[harmonic transition-state theory on r2SCAN+rVV10//rev-vdW-DF2] formation of Mo(NH2)Br3* and HBr* from Mo(NH2)Br4* and H* on the (001) facet of β-Mo2N terminated by both molybdenum and nitrogen (remark: the same calculation in rev-vdW-DF2 missed its lab check on barriers; may include the slab's own magnetism; the path's real top is probably higher; only an estimate, as no saddle converged): base-10 logarithm of the per-site forward rate constant in s⁻¹ at 200 °C and unit coverages = -14.1, base-10 logarithm of the per-site forward rate constant in s⁻¹ at 300 °C and unit coverages = -9.1, base-10 logarithm of the per-site forward rate constant in s⁻¹ at 400 °C and unit coverages = -5.7, log10 of the site-normalized backward rate constant in s⁻¹ at unit coverages, 300 °C = 1.9
[harmonic transition-state theory on optB88-vdW//rev-vdW-DF2] Cl atom transfer from adsorbed AlClI3 to the Al-terminated NiAl(100) surface, leaving AlI3* (remark: the same calculation in rev-vdW-DF2 missed its lab check on barriers; an adsorbate has partly split): base-10 logarithm of the forward reaction rate constant in s⁻¹ at 200 °C = 10.5, base-10 logarithm of the forward reaction rate constant in s⁻¹ at 300 °C = 10.8, base-10 logarithm of the forward reaction rate constant in s⁻¹ at 400 °C = 11.1
[harmonic transition-state theory on rev-vdW-DF2] surface reaction Mo(N(CH3)2)4(ads) → Mo(CH3NCH2)(N(CH3)2)3(ads) + H(ads) on Mo(321) at a preadsorbed O coverage of 10.8 nm⁻², 1.67 nm² surface supercell (remark: this method missed its lab check on clean surfaces' barriers; the layer rearranges into a higher form than its reference, and a lower one may exist; may be too fast, as any rise to the separated fragments isn't counted): base-10 logarithm of the forward reaction rate constant in s⁻¹ at 200 °C = 8.9, base-10 logarithm of the forward reaction rate constant in s⁻¹ at 300 °C = 9.6, base-10 logarithm of the forward reaction rate constant in s⁻¹ at 400 °C = 10.1, log10 γ (reaction probability per gas-phase collision with the surface, no blocking by the layer, 300 °C) = 0.0
[harmonic transition-state theory on optB88-vdW//rev-vdW-DF2] reaction Ru(cyclo[CH2CHCHCHCHCH])(PhEt)* → Ru(PhEt)* + cyclo[CH2CHCHCHCHCH]* on Ru(10-15), PhEt: ethylbenzene (remark: the same calculation in rev-vdW-DF2 missed its lab check on barriers; an adsorbate's ring lies on the surface, and has nearly left its metal): base-10 logarithm of the forward reaction rate constant in s⁻¹ at 200 °C = 10.5, base-10 logarithm of the forward reaction rate constant in s⁻¹ at 300 °C = 10.9, base-10 logarithm of the forward reaction rate constant in s⁻¹ at 400 °C = 11.2, log10 of the site-normalized backward rate constant in s⁻¹ at unit coverages, 300 °C = 3.0
[harmonic transition-state theory on RPBE//rev-vdW-DF2] surface dissociation step C2H4(ad) → 2 CH2(ad) on RuAl(110), Al/Ru termination: base-10 logarithm of the forward reaction rate constant in s⁻¹ at 200 °C = -0.6, base-10 logarithm of the forward reaction rate constant in s⁻¹ at 300 °C = 1.7, base-10 logarithm of the forward reaction rate constant in s⁻¹ at 400 °C = 3.4, log10 of the site-normalized backward rate constant in s⁻¹ at unit coverages, 300 °C = 3.7, log10 of the fraction of gas-phase collisions with the surface that lead to reaction at 300 °C = -9.5
[harmonic transition-state theory on r2SCAN+rVV10//rev-vdW-DF2] the reaction Ni(CO)4* → Ni(CO)3* + CO* on Ni-terminated δ-Ni2Si(100) (axes b < a < c) (remark: the same calculation in rev-vdW-DF2 missed its lab check on barriers; it probably has a faster way to split; no saddle, as the path falls straight to the products): base-10 logarithm of the forward reaction rate constant in s⁻¹ at 200 °C = 12.8, base-10 logarithm of the forward reaction rate constant in s⁻¹ at 300 °C = 12.6, base-10 logarithm of the forward reaction rate constant in s⁻¹ at 400 °C = 12.5, log10 of the site-normalized backward rate constant in s⁻¹ at unit coverages, 300 °C = -6.1, log10 of the fraction of gas-phase collisions with the surface that lead to reaction at 300 °C = 0.0
[harmonic transition-state theory on optB88-vdW//rev-vdW-DF2] reaction Ni(CH3N(CH3)CH2CHN(CH3)CH3)Cl2* → NiCl2* + CH3N(CH3)CH2CHN(CH3)CH3* on Ni/Si-terminated NiSi(010) (axes b < a < c) (remark: the same calculation in rev-vdW-DF2 missed its lab check on barriers; further bonds break past the saddle): base-10 logarithm of the forward reaction rate constant in s⁻¹ at 200 °C = 11.8, base-10 logarithm of the forward reaction rate constant in s⁻¹ at 300 °C = 12.0, base-10 logarithm of the forward reaction rate constant in s⁻¹ at 400 °C = 12.2, log10 of the site-normalized backward rate constant in s⁻¹ at unit coverages, 300 °C = 4.9
[harmonic transition-state theory on RPBE//rev-vdW-DF2] the reaction Ni(tmeda)Cl2* + AlCl3* → Ni(tmeda)Cl* + AlCl4* on Al-terminated Ni2Al3(10-11), tmeda: tetramethylethylenediamine (remark: the path may rise further; a much lower path may exist; only an estimate, as no saddle converged): base-10 logarithm of the per-site forward rate constant in s⁻¹ at 200 °C and unit coverages = -8.0, base-10 logarithm of the per-site forward rate constant in s⁻¹ at 300 °C and unit coverages = -4.6, base-10 logarithm of the per-site forward rate constant in s⁻¹ at 400 °C and unit coverages = -2.2, log10 of the site-normalized backward rate constant in s⁻¹ at unit coverages, 300 °C = -3.6
[harmonic transition-state theory on RPBE//rev-vdW-DF2] the reaction Rh(MeCp)(chd)* + O* → Rh(cyclo[CH2CHCHCHCHCH])(MeCp)* + OH* on Rh(100), chd: 1,3-cyclohexadiene (remark: an adsorbed state has a lower form, perhaps behind a barrier; a lower minimum lies just before the saddle): base-10 logarithm of the per-site forward rate constant in s⁻¹ at 200 °C and unit coverages = 12.8, base-10 logarithm of the per-site forward rate constant in s⁻¹ at 300 °C and unit coverages = 12.7, base-10 logarithm of the per-site forward rate constant in s⁻¹ at 400 °C and unit coverages = 12.7
[harmonic transition-state theory on RPBE//rev-vdW-DF2] elementary step CF3C(O)CC(CF)O* → CC(O)CC(CF3)O* + F* on the Al/Cu-terminated θ-CuAl2(101) surface: base-10 logarithm of the forward reaction rate constant in s⁻¹ at 200 °C = 11.4, base-10 logarithm of the forward reaction rate constant in s⁻¹ at 300 °C = 11.8, base-10 logarithm of the forward reaction rate constant in s⁻¹ at 400 °C = 12.0, log10 of the site-normalized backward rate constant in s⁻¹ at unit coverages, 300 °C = -7.7
[harmonic transition-state theory on r2SCAN+rVV10//rev-vdW-DF2] CH3CH(CH3)CH3* → CH3CH(CH2)CH3* + H* on Al/Cu-terminated η2-CuAl(001) (axes b < c < a) (remark: the same calculation in rev-vdW-DF2 missed its lab check on barriers): base-10 logarithm of the forward reaction rate constant in s⁻¹ at 200 °C = -1.8, base-10 logarithm of the forward reaction rate constant in s⁻¹ at 300 °C = 0.6, base-10 logarithm of the forward reaction rate constant in s⁻¹ at 400 °C = 2.3, log10 of the site-normalized backward rate constant in s⁻¹ at unit coverages, 300 °C = 1.0, log10 of the fraction of gas-phase collisions with the surface that lead to reaction at 300 °C = -11.2
[harmonic transition-state theory on RPBE//rev-vdW-DF2] reaction Zr(CH3CH(CH2)CH3)F3* + H* → ZrF3* + CH3CH(CH3)CH3* on Al-terminated D023-ZrAl3(110): base-10 logarithm of the per-site forward rate constant in s⁻¹ at 200 °C and unit coverages = 2.7, base-10 logarithm of the per-site forward rate constant in s⁻¹ at 300 °C and unit coverages = 4.8, base-10 logarithm of the per-site forward rate constant in s⁻¹ at 400 °C and unit coverages = 6.2, log10 of the site-normalized backward rate constant in s⁻¹ at unit coverages, 300 °C = 1.8
[harmonic transition-state theory on optB88-vdW//rev-vdW-DF2] reaction ZrCp2Cl* → ZrCp2* + Cl* on Si-terminated ZrSi2(021) (axes c < a < b) (remark: the same calculation in rev-vdW-DF2 missed its lab check on barriers): base-10 logarithm of the forward reaction rate constant in s⁻¹ at 200 °C = 5.0, base-10 logarithm of the forward reaction rate constant in s⁻¹ at 300 °C = 6.3, base-10 logarithm of the forward reaction rate constant in s⁻¹ at 400 °C = 7.3, log10 of the site-normalized backward rate constant in s⁻¹ at unit coverages, 300 °C = 3.7
[harmonic transition-state theory on rev-vdW-DF2] the reaction C2H2* → 2 CH* on Ir(100) (remark: this method missed its lab check on barriers): base-10 logarithm of the forward reaction rate constant in s⁻¹ at 200 °C = 0.3, base-10 logarithm of the forward reaction rate constant in s⁻¹ at 300 °C = 2.6, base-10 logarithm of the forward reaction rate constant in s⁻¹ at 400 °C = 4.2, log10 of the site-normalized backward rate constant in s⁻¹ at unit coverages, 300 °C = -2.3, log10 of the fraction of gas-phase collisions with the surface that lead to reaction at 300 °C = 0.0
[harmonic transition-state theory on optB88-vdW//rev-vdW-DF2] Ta(CH3)3Cl2(a) → Ta(CH2)(CH3)2Cl2(a) + H(a) on Al-terminated Al3Ta(110) predosed to a coverage of 7.2 Cl atoms/nm², 1.4 nm² surface supercell (remark: the same calculation in rev-vdW-DF2 missed its lab check on clean surfaces' barriers; the surface itself rearranges; the layer rearranges into a lower form than its reference; the layer has a lower arrangement that the search missed; counts from the reactant's rearranged layer; may include a further rebuilding of the surface; a lower path may have been missed; may be too fast, as any rise to the separated fragments isn't counted): base-10 logarithm of the forward reaction rate constant in s⁻¹ at 200 °C = -3.7, base-10 logarithm of the forward reaction rate constant in s⁻¹ at 300 °C = -0.8, base-10 logarithm of the forward reaction rate constant in s⁻¹ at 400 °C = 1.3
[harmonic transition-state theory on rev-vdW-DF2] elementary step *SiHCl3 → *SiCl3 + *H on Si-terminated C54-TiSi2(111) in the presence of 4.4 preadsorbed CH3CH(CH3)O per nm², 1.36 nm² surface supercell (remark: this method missed its lab check on clean surfaces' barriers; the surface itself rearranges; the layer rearranges into a lower form than its reference; the layer has a lower arrangement that the search missed; the barrier may be too high, as the path starts above the reactants' lowest state; counts from the reactant's rearranged layer; the top may be too high, as its layer is in a higher form than the reactant's; the search may have missed a lower arrangement of the layer; the barrier may be too low, as DFT didn't follow the whole path; may be too fast, as any rise to the separated fragments isn't counted): base-10 logarithm of the forward reaction rate constant in s⁻¹ at 200 °C = -4.0, base-10 logarithm of the forward reaction rate constant in s⁻¹ at 300 °C = -1.0, base-10 logarithm of the forward reaction rate constant in s⁻¹ at 400 °C = 1.0